Calculations on rutile GeO2 (P42/mnm) with Mo/(Mo+Ge) = 2.08% (7.5×10²⁰ cm⁻³) (neutral dopants on a regular lattice, r2SCAN cell of the dopant-free crystal, SOC off) with LAK on r²SCAN geometries (remark: not checked against measurements) yield a calculated centroid of the second-lowest majority-spin Mo-d-derived gap state relative to E_VBM of 1.92 eV, a calculated bottom of the second-lowest majority-spin Mo d level in the gap (above the valence band edge) of 1.92 eV, a calculated top of the second-lowest majority-spin Mo d level in the gap (above the valence band edge) of 1.93 eV, a fractional occupation of the second-lowest majority-channel Mo d level in the gap of 100 % and a share on Mo of the second-lowest majority-spin Mo d level in the gap of 70 %. With PBEsol + harmonic transition-state theory on rescaled r²SCAN geometries and vibrations, we obtain for C hopping between interstitial positions in osmium (P6_3/mmc) (along the [001] axis of maximum diffusivity) (remark: the same calculation in r2SCAN missed its lab check on diffusivities) a log10 of the diffusion coefficient in m²/s at 100 °C of -27.2, a log10 of the diffusion coefficient in m²/s at 400 °C of -17.9, a log10 of the diffusion coefficient in m²/s at 800 °C of -13.6, an activation energy for diffusion from the Arrhenius slope at 400 °C of 1.55 eV and a log10 D_0 (D_0 in m²/s, T = 400 °C) of -6.3. With DD-PBE0 on HSE06 geometries, we obtain for the Ca-vacancy pair (Ca_Hf–V_O) in baddeleyite-type hafnia (charge +1, spin 1/2, on the O site with 3 Hf at a mean 2.08 Å, about C1 symmetry, nucleus: O with 3 Hf at 2.04 to 2.19 Å, 2.54 Å from the atom with the most spin) (remark: this charge is never the stable one) an isotropic ¹⁷O hyperfine constant A_iso of -17.7 MHz, an anisotropic ¹⁷O hyperfine coupling constant b (A∥ = a + 2b) of -16.6 MHz, a ¹⁷O nuclear quadrupole coupling e²Qq/h of -1.86 MHz and a site spin magnetisation (Voronoi-cell integration) of 0.096 electrons. With r2SCAN meta-GGA, we obtain for an O atom (bonded to 3 In and 1 Ga; 3.58 Å from the defect) at an O vacancy holding one H (charge -1; as H on metal; the missing O was bonded to 3 In and 1 Ga; nearest metals In at 1.9 Å, In at 2.0 Å, Ga at 2.1 Å, In at 2.7 Å and Ga at 3.7 Å) in amorphous InGaO_x (In/Ga = 3/1) (remark: such values missed their lab check; a learned potential made the glass; it may ionize in a larger cell; metals trap two of the electrons, and in HSE06 such forms are almost never as stable as charge +1) an electric quadrupole coupling constant C_Q of the O-17 nucleus of 1.61 MHz and an electric field gradient asymmetry parameter of 0.29. With PBE0-D3(BJ)/SMD//B3LYP-D4, we obtain for the aqueous cleavage of the Ge-Si bond of Ge(SiH3)(OH)F-SiH3 (a cluster model of SiGe) by HF2⁻ (3 further explicit waters, etchant at 1 mol/L, associative path) (remark: this method missed its lab check; ωB97M-V's barriers for Ge and SiGe are far above those from measured etch rates) an effective activation Gibbs energy at 25 °C (maximum rise above the lowest preceding minimum, reactants included) of 142.2 kJ mol⁻¹ and a log10 of the reaction rate per bond in 1/s from the Eyring equation at 25 °C with 1 M etchant of -12.1. Calculations on the Si-H pair (Si_Y–H_i) in cubic yttria (Ia-3) (charge +2, C1 symmetry, local vibrational mode: the 2nd highest of 7, a bend or wag of H across its bond to O) with HSE06 at r²SCAN's lattice yield a mode frequency (harmonic) of 981 cm-1. With RPBE on r²SCAN geometries, we obtain for Co impurity in niobium trialuminide (I4/mmm) (chemical potentials bounded by the elemental phases or spontaneous vacancy formation, competing compounds not considered) (remark: the same calculation in r2SCAN missed its lab check) an equilibrium activation energy Q for diffusion via Al vacancies in the Nb-rich limit, measured from its lowest-energy site of 2.80 eV and an equilibrium E_a for Al-vacancy-assisted diffusion from the ground-state site, Al-rich of 4.54 eV. With ωB97M-V/C-PCM//B3LYP-D4, we obtain for water-induced Si–O bond scission in aqueous Si(OH)2F-OSiH3 (a molecular model of SiO2) (1 further explicit water, in pure water, associative path) (remark: this method missed its lab check) a ΔG(separated reactants → reactant complex) at 25 °C of 7.3 kJ mol⁻¹, a ΔG‡(TS1) vs. separated reactants (Si–O formation, 25 °C) of 37.8 kJ mol⁻¹, a G(first intermediate, adduct) − G(separated reactants) at 25 °C of 39.4 kJ mol⁻¹, a Gibbs free energy of TS2 (2 H transfers) relative to the separated reactants at 25 °C of 86.7 kJ mol⁻¹ and a ΔG of the product complex vs. separated reactants (25 °C) of 27.5 kJ mol⁻¹. With HSE06 on r²SCAN geometries, we obtain for an O atom (bonded to 1 In and 2 Ga at 1.80 to 2.08 Å) in amorphous In-Ga oxide (In:Ga = 1:2) (defect-free, quenched sample 7) (remark: such values missed their lab check; a learned potential made the glass) an electric quadrupole coupling constant C_Q of the O-17 nucleus of 5.21 MHz. Calculations on the C-Ta pair (C_O–Ta_Hf) in ordered Hf0.5Zr0.5O2 (Pc) (polar orthorhombic phase, alternating Hf/Zr (001) layers, charge state -3, O site coordinated by 2 Hf (2.13–2.25 Å) and 2 Zr (2.13–2.26 Å)) with r2SCAN meta-GGA yield a net atomic charge from Bader analysis for one O atom 3.0 Å from the center of the defect of -1.31 e, a net atomic charge from Bader analysis for one O atom 3.2 Å from the center of the defect of -1.36 e, a net atomic charge from Bader analysis for one O atom 3.3 Å from the center of the defect of -1.32 e, a net atomic charge from Bader analysis for one Zr atom 3.5 Å from the center of the defect of 2.42 e, a net atomic charge from Bader analysis for one O atom 3.5 Å from the center of the defect of -1.34 e and a net atomic charge from Bader analysis for one O atom 3.6 Å from the center of the defect of -1.33 e. Calculations on the surface reaction Si2Cl6(ads) → 2 SiCl3(ads) on Si-terminated NiSi2(111) with 5.2 CO per nm² coadsorbed (supercell area of 1.15 nm²) with harmonic transition-state theory on r²SCAN+rVV10//rev-vdW-DF2 (remark: the same calculation in rev-vdW-DF2 missed its lab check on clean surfaces' barriers; only an estimate, as no saddle converged; may be too fast, as any rise to the separated fragments isn't counted) yield a log10 of the forward rate constant in s⁻¹ at 200 °C of -1.1, a log10 of the forward rate constant in s⁻¹ at 300 °C of 1.2, a log10 of the forward rate constant in s⁻¹ at 400 °C of 2.8 and a log10 of the reactive sticking probability at 300 °C, assuming no blocking by the layer of -10.5. With r²SCAN on HSE06 geometries, we obtain for the Ca-Mn pair (Ca_Ga–Mn_Ga) in wurtzite gallium nitride (P6_3mc) (charge -1, spin 2, about Cs symmetry, nucleus: Mn with 4 N at 1.87 to 2.04 Å, part of the defect and with the most spin) (remark: transition-metal guests' couplings missed their lab check; the orbital term is left out, and may be large) an isotropic hyperfine constant a of ⁵⁵Mn of -68.7 MHz and a ⁵⁵Mn anisotropic hyperfine coupling b (A∥ = a + 2b) of 17.9 MHz. With r2SCAN meta-GGA, we obtain for Ga on As's site next to Si on As's site in zinc-blende GaAs (F-43m) (charge -1, atom: Ga with 4 Ga at 2.37 to 2.82 Å, part of the defect) a Ga Bader charge q (ground state) of 0.01 e. Calculations on the reactant complex of the gas-phase abstraction ScCp2Cl + SiCl3 → ScCp2 + SiCl4 (spin doublet) with ωB97M-V//ωB97X-D3(BJ) (remark: not checked against measurements) yield a relative enthalpy ΔH at 298 K (isolated reactants taken as zero) of -62.1 kJ mol⁻¹. Calculations on a hydroxyl's O at interstitial H (charge +1) in amorphous In-Ga-Zn oxide (In:Ga:Zn = 2:1:2) with LAK ΔSCF on r²SCAN geometries (remark: a learned potential made the glass; without the cell's charged background, about 0.2 eV higher per unit of positive charge; some sites aren't minima in HSE06; some sites include a lasting rearrangement of the glass) yield a mean shift in O 1s core-electron binding energy (ΔCEBE) across 28 sites, measured from the oxygen average in the defect-free film of 1.57 eV, an O 1s chemical shift with respect to the average O 1s binding energy in the defect-free film, lowest of 28 sites of 0.90 eV, a shift in O 1s core-electron binding energy (ΔCEBE) from the O average of the film without defects, maximum of 28 sites of 2.59 eV, a mean O 1s binding energy of the 4 sites bound to 2 In minus that of all O atoms in the defect-free film of 1.25 eV, an O 1s core-level shift (CLS) from the mean O 1s binding energy of the defect-free film, averaged over the 3 sites with 2 In and 1 Ga nearest neighbours of 1.42 eV and an O 1s core-level shift (CLS) from the mean O 1s binding energy of the defect-free film, averaged over the 6 sites with 2 In and 1 Zn nearest neighbours of 1.43 eV. With RPBE//r²SCAN+rVV10, we obtain for the ligand transfer F* + AlH(CH3)2 → H* + AlF(CH3)2, which hands H to a top Al atom (originally bonded to 5 F) on amorphous AlF3 (1.39 nm² cell) (remark: not checked against measurements; one site of one small amorphous model) a ΔE_ads before reaction (negative if bound) of -1.03 eV, a reaction energy from the separated reactants to the separated products of -0.24 eV, a reaction energy from the separated reactants to the adsorbed products, before desorption of -0.80 eV and a desorption energy of the volatile product of 0.57 eV.